According to transition-state theory on optB88-vdW//r²SCAN+rVV10 (no better than guessing on published processes), the initial uptake of MoO2Cl2 after the inhibitor 3-hexyne (100 Pa; a layer with a one-molecule gap in each cell wherever it stays) on bare (001) face of TiSi2 in the C54 structure versus a-HfO2 with an areal OH density of 6.7 nm⁻² (precursor at 10 Pa) (remark: r2SCAN+rVV10 missed its lab check on sticking probabilities; first steps on ideal surfaces, not a film's selectivity; one patch of a glass that a learned potential made; the slab has a lower form; this approach missed its lab check on selectivity; uptake on TiSi2(001) may be too high) has a decades of uptake selectivity, TiSi2(001) over HfO2, at 250 °C of 0.0, a decades of uptake selectivity, TiSi2(001) over HfO2, at 400 °C of 0.0 and a decades of uptake selectivity, TiSi2(001) over HfO2, at 550 °C of 0.1.